| compound | symmetry | system | functional | remark | generalized stacking fault energy [mJ/m²] |
|---|---|---|---|---|---|
| γ-surface point at 50% of the 1/3[1-100] slip vector on (0001) in a disordered hcp Ru₀.₉₁₇Ti₀.₀₈₃ alloy | - | unsegregated | r²SCAN | not checked against measurements | 828 |
| midpoint of the 1/6[11-2](111) slip path in a random fcc Cu₀.₉₁₇Pd₀.₀₈₃ alloy | - | unsegregated | r²SCAN | not checked against measurements | 180 |
| γ-surface point at 50% of the 1/3[1-100] slip vector on (0001) in a disordered hcp Ru₀.₉₁₇W₀.₀₈₃ alloy | - | unsegregated | PBEsol on r2SCAN geometries | not checked against measurements | 949 |
| midpoint of the 1/6[11-2](111) slip path in a random fcc Au₀.₉₁₇Pt₀.₀₈₃ alloy | - | unsegregated | RPBE on r2SCAN geometries | not checked against measurements | 80.5 |
| midpoint of the 1/6[11-2](111) slip path in a random fcc Au₀.₇₅Pt₀.₂₅ alloy | - | unsegregated | r²SCAN | not checked against measurements | 121 |
| midpoint of the 1/6[11-2](111) slip path in a random fcc Cu₀.₇₅Au₀.₂₅ alloy | - | unsegregated | r²SCAN | not checked against measurements | 135 |
| midpoint of the 1/6[11-2](111) slip path in a random fcc Al₀.₉₁₇Mg₀.₀₈₃ alloy | - | unsegregated | PBEsol on r2SCAN geometries | not checked against measurements | 152 |
| the midpoint of the slip by 1/6[11-2] on (111) in a random fcc Cu0.917Ni0.083 alloy | - | without segregation | RPBE on r2SCAN geometries | not checked against measurements | 167 |
| cubic molybdenum | Im-3m, no. 229 | midpoint of the 1/2[1-11](110) slip path, short supercell | r²SCAN | not checked against measurements | 1560 |
| midpoint of the 1/6[11-2](111) slip path in a random fcc Al₀.₆₆₇Zn₀.₃₃₃ alloy | - | unsegregated | PBEsol on r2SCAN geometries | not checked against measurements | 155 |
| random bcc Mo₀.₇₅Ti₀.₂₅ at a shear displacement of b/2 on the (110) plane (b = 1/2[1-11]) | - | unsegregated | RPBE on r2SCAN geometries | not checked against measurements | 1187 |
| cubic gold | Fm-3m, no. 225 | midpoint of the 1/6[11-2](111) slip path, short supercell | r²SCAN | not checked against measurements | 72.0 |
| midpoint of the 1/6[11-2](111) slip path in a random fcc Ag₀.₈₃₃Mg₀.₁₆₇ alloy | - | unsegregated | PBEsol on r2SCAN geometries | not checked against measurements | 104 |
| random bcc Mo₀.₆₆₇Re₀.₃₃₃ at a shear displacement of b/2 on the (110) plane (b = 1/2[1-11]) | - | unsegregated | PBEsol on r2SCAN geometries | not checked against measurements | 1111 |
| random bcc W₀.₂₅Mo₀.₇₅ at a shear displacement of b/2 on the (110) plane (b = 1/2[1-11]) | - | unsegregated | r²SCAN | not checked against measurements | 1661 |
| γ-surface point at 50% of the 1/3[1-100] slip vector on (0001) in a disordered hcp Ti₀.₅Zr₀.₅ alloy | - | unsegregated | r²SCAN | not checked against measurements; a lower, probably false magnetic state was set aside | 282 |
| γ-surface point at 50% of the 1/3[1-100] slip vector on (0001) in a disordered hcp Ru₀.₆₆₇Mo₀.₃₃₃ alloy | - | unsegregated | RPBE on r2SCAN geometries | not checked against measurements | 550 |
| γ-surface point at 50% of the 1/3[1-100] slip vector on (0001) in a disordered hcp Ru₀.₈₃₃Ta₀.₁₆₇ alloy | - | unsegregated | r²SCAN | not checked against measurements | 645 |
| γ-surface point at 50% of the 1/3[1-100] slip vector on (0001) in a disordered hcp Ru₀.₈₃₃Pt₀.₁₆₇ alloy | - | unsegregated | PBEsol on r2SCAN geometries | not checked against measurements | 811 |